Computed values

Compound	Functional	Remark	Thermochemical onset at 0 K [eV]
gas-phase ion-pair formation e⁻ + V(NtBu)I3 → V(NtBu)I2⁺ + I⁻ + e⁻	ωB97M-V//ωB97X-D3(BJ)	not checked against measurements	7.31
gas-phase dissociative electron attachment e⁻ + MgCl(OtBu) → MgCl + OtBu⁻	CCSD(T)//ωB97X-D3(BJ)	not checked against measurements	2.41
the gas-phase dissociative ionization e⁻ + HfCl3(OEt) → HfCl2(OEt) + Cl⁺ + 2 e⁻	CCSD(T)//ωB97X-D3(BJ)	not checked against measurements	18.18
fragmentation of an isolated Cr(CO)4(PF3) molecule into Cr(CO)4⁻ and PF3 upon electron attachment	r2SCAN-D4//ωB97X-D3(BJ)	not checked against measurements	-0.36